First-principles data

With r2SCAN meta-GGA, we obtain for the (100) surface of Er2(SeO3)3 (P-1) an E_surf of 0.41 J/m2.
Calculations on the (10-12) surface of Ba3SrNb2O9 (P-3m1) with r2SCAN meta-GGA (remark: may be polar) yield an E_surf of 1.11 J/m2.
With r2SCAN meta-GGA, we obtain for the (001) facet of Ge2Mn2Sm (I4/mmm, no. 139) an E_surf of 1.35 J/m2.
Calculations on the (001) surface of Sr3InP3 (Pnma) with r2SCAN meta-GGA yield an E_surf of 0.56 J/m2.
With r²SCAN+rVV10, we obtain for the (102) facet of AuGa3Sc4 (P4/mmm, no. 123) an E_surf of 1.51 J/m2.
Calculations on the (110) surface of HgInAlS4 (I-4) with r²SCAN+rVV10 (remark: perhaps lowered by a distortion) yield an E_surf of 0.68 J/m2.
With r2SCAN meta-GGA, we obtain for the (041) surface of CrB-type HfAl (Cmcm) an E_surf of 1.99 J/m2.
Calculations on the (100) facet of HgNa2SiTe4 (I-4, no. 82) with r²SCAN+rVV10 yield an E_surf of 0.25 J/m2.
With r2SCAN meta-GGA, we obtain for the (10-11) facet of CuLuS2 (P3m1, no. 156) (remark: may be polar) an E_surf of 0.61 J/m2.
Calculations on the (113) facet of Nb6RuZn (P4/mmm, no. 123) with r2SCAN meta-GGA yield an E_surf of 2.26 J/m2.
With r2SCAN meta-GGA, we obtain for the (10-10) facet of Fe6Ge6Sc (P6/mmm, no. 191) an E_surf of 1.38 J/m2.
With r2SCAN meta-GGA, we obtain for the (111) facet of B6Nb2Ta3 (Cmmm, no. 65) an E_surf of 3.03 J/m2.
With r2SCAN meta-GGA, we obtain for the (211) facet of CrGa4 (Im-3m, no. 229) (spin-restricted) an E_surf of 1.63 J/m2.
Calculations on the (221) facet of Au32S15Se (P-43m, no. 215) with r2SCAN meta-GGA (remark: perhaps lowered by a distortion) yield an E_surf of 0.52 J/m2.
Calculations on the (111) facet of AlCo7 (Fm-3m, no. 225) with r2SCAN meta-GGA yield an E_surf of 2.33 J/m2.
With r²SCAN+rVV10, we obtain for the (211) facet of CdNa2S2 (Ibam, no. 72) an E_surf of 0.47 J/m2.
With r²SCAN+rVV10, we obtain for the (01-12) surface of HfNi3 (R-3m) (no spin) an E_surf of 2.79 J/m2.
Calculations on the (311) facet of Mo24PtW7 (Fm-3m, no. 225) with r2SCAN meta-GGA yield an E_surf of 3.31 J/m2.
Calculations on the (10-12) facet of Ba3GaN3 (P63/m, no. 176) with r2SCAN meta-GGA yield an E_surf of 0.48 J/m2.
With r²SCAN+rVV10, we obtain for the (101) surface of LiPdIn4 (I4/mcm) an E_surf of 0.86 J/m2.
Calculations on the (10-1) facet of As5TeY6 (C2/m, no. 12) with r²SCAN+rVV10 yield an E_surf of 0.84 J/m2.
Calculations on the (010) facet of CoFeGe4 (Cmmm, no. 65) with r2SCAN meta-GGA yield an E_surf of 1.25 J/m2.
With r²SCAN+rVV10, we obtain for the (11-21) facet of GeNNa (P63mc, no. 186) (remark: may be polar) an E_surf of 1.04 J/m2.
Calculations on the (11-20) facet of BRbS2 (R-3c, no. 167) with r2SCAN meta-GGA yield an E_surf of 0.25 J/m2.